Simulation summary

| Crystal | Symmetry | Theory | Free-carrier plasma energy without interband screening [eV] | Minimum Drude plasma frequency over polarization directions [eV] | Lowest plasmon energy [eV] | Solar energy absorption of an opaque layer [%] | Visible light transmittance of a 10 nm film [%] | Spectral extent of optical hyperbolicity [eV] |
|---|---|---|---|---|---|---|---|---|
| GaHf4C3 | P63/mmc, hexagonal | DFT (r2SCAN) | 3.46 | 1.69 | 20.44 | 49 | 26 | 0.00 |